According to r2SCAN+rVV10, a free-standing Hf₀.₅Zr₀.₅O₂ slab (parent phase: non-polar orthorhombic Pbcn, orientation: (111), cation layers: 5) (Miller indices referred to a 4.9 × 5.7 × 5.2 Å cell, alternating Hf and Zr planes, under -1.5% biaxial strain, clean surfaces) (remark: not checked against measurements) has an energy of the equally strained crystal that it was cut from relative to the bulk monoclinic (P21/c) phase without strain of 146.1 meV per cation.
At the r2SCAN on r2SCAN+rVV10 geometries level, a free-standing (011) film of 5 cation layers cut from polar orthorhombic (Pmn21) HfO2 (indexed on a 3.4 × 5.1 × 3.8 Å cell, at -3% biaxial strain, bare, faces named by its polarization as cut) (remark: not checked against measurements) shows an energy of the equally strained crystal that it was cut from relative to the bulk monoclinic (P21/c) phase without strain of 219.2 meV per cation.